Q: What does HSE06 give for cassiterite (stannic oxide)?
A: The computed bandgap energy is 2.93 eV.
Experiment gives it a band gap of 3.7 eV (rutile, 0 K).

Task: estimate the r²SCAN+rVV10 result for AgNb2Te4 (C2/m).
Answer: V/N 25.1 Å³ per atom

Q: What does HSE06 give for BaFeTeO6 (C2)?
A: The computed min. direct gap is 2.16 eV.

Q: What does r2SCAN give for a (110)-oriented Ca3SnF2 surface (Pnma)?
A: The ionization energy is 2.80 eV.

Task: estimate the r2SCAN result for Tl2BeGeTe4 (I-42m).
Answer: r2SCAN-calculated ε_inf 12.20

Q: What does r2SCAN give for HfNb2Mo (Immm)?
A: The bulk modulus is 167 GPa.

Q: What does HSE06 give for ZrTa2O7 (Pa-3)?
A: The highest Γ-point phonon frequency without LO–TO splitting (HSE06) is 1023 cm⁻¹, the HSE06 I_IR of the most intense line is 8986 km/mol per formula unit, the ΣI_IR/V (all modes, HSE06) is 72.32 km/mol per Å³, the strongest IR line intensity normalized to the sum of all IR intensities, calculated with HSE06 is 63 % and the frequency ω of the mode with the highest IR intensity at the HSE06 level is 733 cm⁻¹.

Q: What does r2SCAN give for the (001) surface of FeNiAl5 (Cmcm) (no spin)?
A: The surface energy per unit area is 1.62 J m⁻².

Task: estimate the TASK result for hemimorphite (Zn4Si2O7(OH)2·H2O).
Answer: computed E_g^dir − E_g (TASK) 0.20 eV

Q: What does r2SCAN give for Ba3MoO6 (R-3)?
A: The modulus of rigidity (G) is 22 GPa and the Young's modulus E is 61 GPa.

Q: What does r2SCAN give for tin(IV) selenite (P2_1/c)?
A: The crystal density is 4.11 g cm⁻³, the formation energy ΔE_cp relative to the most competing phases is -48 meV per atom and the cohesive energy is 3.96 eV/atom.
In experiments on it, the density is 4.68 g/cm³ (β, monoclinic, single crystal, calculated from X-ray cell).

Task: estimate the r²SCAN+rVV10, for the best-conducting or the mean polarisation result for Nb4GaC3 (P63/mmc) (remark: above a zero of ε1 at 0.86 eV that is too damped to count).
Answer: energy of the first plasmon for the polarisation of highest conductivity or averaged over polarisations 18.19 eV